Simulation summary

crystal; space group; system; method; result
C7H8O2Te; P-1, No. 2; at a pressure of 4 GPa; r2SCAN+D3(BJ); "cell length a 7.283 Å; cell parameter along the b axis 7.629 Å; lattice parameter c 7.595 Å; ρ 2.645 g/cm³; average nearest-neighbor distance 1.199 Å; minimum distance from O to its nearest neighbors 1.238 Å"
ScBiO3; Cc; at 5 GPa; PBEsol; "cell length a 9.671 Å; cell parameter along the b axis 5.642 Å; lattice parameter c 9.914 Å; ρ 7.796 g/cm³; average nearest-neighbor distance 2.089 Å; minimum distance from Sc to its nearest neighbors 2.052 Å"
La3Pd4Cu4; Immm, No. 71; +0.5% [100] uniaxial strain; r2SCAN; "cell length a 4.269 Å; cell parameter along the b axis 7.027 Å; lattice parameter c 14.31 Å; ρ 8.487 g/cm³; average nearest-neighbor distance 2.699 Å; minimum distance from La to its nearest neighbors 3.016 Å"
Ga4Al3SbAs6; R3m, No. 160; -; HSE06; "cell length a 4.064 Å; lattice parameter c 69.74 Å; ρ 4.650 g/cm³; average nearest-neighbor distance 2.470 Å; minimum distance from As to its nearest neighbors 2.455 Å; distance from As to its farthest first-shell neighbor 2.481 Å"
PdNi; Cmcm, No. 63; magnetic ordering: ferromagnetic; r2SCAN; "cell length a 2.653 Å; cell parameter along the b axis 9.718 Å; lattice parameter c 4.028 Å; ρ 10.56 g/cm³; average nearest-neighbor distance 2.471 Å"
MgZnSn2P4O16; C2/m; +3% biaxial strain in the (001) plane; r2SCAN; "cell length a 15.56 Å; cell parameter along the b axis 5.433 Å; lattice parameter c 7.831 Å; ρ 4.071 g/cm³; average nearest-neighbor distance 1.608 Å; minimum distance from O to its nearest neighbors 1.490 Å"
Hf2TaS2Se4; P3m1, No. 156; -; r2SCAN+rVV10; "cell length a 3.625 Å; lattice parameter c 18.34 Å; ρ 7.300 g/cm³; average nearest-neighbor distance 2.586 Å; minimum distance from S to its nearest neighbors 2.510 Å; distance from S to its farthest first-shell neighbor 2.525 Å"
In2Ti2O7; C2/m, No. 12; +1% isotropic strain within the (001) plane; HSE06; "cell length a 6.536 Å; cell parameter along the b axis 9.172 Å; lattice parameter c 5.158 Å; ρ 4.790 g/cm³; average nearest-neighbor distance 1.881 Å; minimum distance from Ti to its nearest neighbors 1.797 Å"